The band of the bend of OH bonded to Si (mixed with the Si-O stretch of OH bonded to Si; motion of the slab's own bonds; the higher in wavenumber of 2 such; 4 modes per cell) at the reacting site before the step O-SiMe3* + BCl3 → O-BCl2* + SiMe3Cl (earlier: SiMe3(NMe2) binds at O-H and loses NMe2 as HNMe2) on Q³ α-cristobalite SiO2(101) surface (4.9 SiOH nm⁻²) (in-plane cell area of 1.6 nm²) was studied in DFT-PBEsol (remark: such values missed their lab check in r2SCAN+rVV10), where its harmonic band position averaged over modes with intensities as weights equals 989 cm⁻¹.